According to DFT-PBEsol, CdHfRe2Fe2 (Pm) has a formation energy of 0.01 eV atom⁻¹.

At the DFT-PBE level, TiWAlC (#164) (remark: doubtful: it includes the strain energy of another functional's geometry) shows a formation energy of -0.40 eV atom⁻¹.

According to PW91, TiCrSb$_{2}$ (#164) (remark: doubtful: it includes the strain energy of another functional's geometry) has a formation energy of -0.14 eV atom⁻¹.

According to DFT (LDA), TaTi$_{2}$Si$_{3}$C$_{6}$ (#156) (remark: doubtful: it includes the strain energy of another functional's geometry) has a formation energy of -0.13 eV atom⁻¹.